DFT results

Os₄RuPd (space group Cmme, #67), with the lattice vectors of PdRuFe₄ | WC | DOS within ~0.4 eV of E_F 1.302 states/eV per atom